DFT results

Formula & System & Theory & Remark & Result \\
\hline
p(2×2)-reconstructed clean Si(100) with buckled dimers & one impact of a neutral 50 eV Xe atom, incident along the normal, on a line that passes 1.79 Å from Si at the top and 0.84 Å from Si 1.4 Å below the top, slab at 0 K & r²SCAN+rVV10 on r²SCAN geometries & not checked against measurements; a longer run might end differently; not converged with the k-mesh; one trajectory, not a mean & ΔE$_{final}$ of the relaxed Xe-holding slab and everything that left it, at rest, relative to the untouched slab plus free Xe 9.78 eV \\
α-quartz SiO$_2$(0001) with 9.7 geminal silanols per nm² after 9.7 OH per nm² were exchanged for F & one impact of a neutral 50 eV Ar atom, incident along the normal, aimed at a point 0.1 Å from the highest Si atom, on a line that passes 0.91 Å from F 1.3 Å above the top and 0.10 Å from Si at the top, slab at 0 K & r2SCAN meta-GGA & not checked against measurements; one trajectory, not a mean & residual energy change ΔE (relaxed slab and departed species at rest minus unperturbed slab and free projectile) 7.91 eV \\